At the HSE06 level, Sn2S3Se (space group P3m1) shows a calculated band gap of 1.30 eV. According to GGA-PBEsol, tetragonal Cs6CoZnCl10 (space group I-42m, tetragonal) has a volume of 33.1 Å³ per atom. At the HSE06 level, cubic Sr3AsBi (space group Pm-3m, cubic) (at p = 3 GPa) shows a calculated smallest direct gap of 0.380 eV. According to MACE-MPA-0 (machine-learned potential), NaAg2 (space group Fd-3m) has an energy of formation of -0.11 eV per atom. According to PET-MAD-S 1.6 (machine-learned potential), monoclinic MgPt3N3F3 (space group Pm, monoclinic) (-3% (001) biaxial strain) has an energy relative to the unstrained cell of 28.66 meV/atom and a mean in-plane stress, positive in tension of -10.72 GPa. At the GGA-PBEsol level, monoclinic Mg4Ni3 (space group C2/m, monoclinic) shows a shortest distance from Ni to its first shell of neighbours of 2.313 Å and a longest distance from Ni to its first shell of neighbours of 2.710 Å. At the r2SCAN+rVV10 level, trigonal VMoI6 (space group P-31m, trigonal) (remark: doubtful: it includes the strain energy of another functional's geometry) shows an energy of formation of -0.81 eV per atom. At the GGA-PBE level, tetragonal NaZnP (space group P4/nmm, tetragonal) shows an elastic constant C33 of 81.32 GPa, an elastic constant C44 of 27.17 GPa, a Poisson's ratio (Hill average) of 0.254, a longitudinal speed of sound in a polycrystal of 4.806 km/s, a transverse speed of sound in a polycrystal of 2.761 km/s and an elastic Debye temperature of 342.4 K. At the LDA level, hexagonal Hf2NbMoN4 (space group P-6m2, hexagonal) (+1% (0001) biaxial strain) shows a density of states within about 0.2 eV of the Fermi level of 0.448 states/eV per atom. According to GGA-PBEsol, WZ AlAs has a shear modulus (Hill average) of 38.20 GPa, a Young's modulus (Hill average) of 97.44 GPa, an elastic constant C11 of 128.6 GPa, an elastic constant C12 of 50.40 GPa and an elastic constant C13 of 36.34 GPa. In the lab, AlAs (F-43m) shows a shear modulus of 42.4 GPa and a Young's modulus of 116 GPa. At the GGA-PBEsol level, YSc4GaN6 (space group Cm) (on the lattice of YSc4InN6) shows a mean electron mass of 0.28 electron masses. According to r²SCAN, HfCo2 (space group Fd-3m) (at 9 GPa) has a lowest optical phonon at the zone centre (negative if imaginary) of 122.8 cm⁻¹.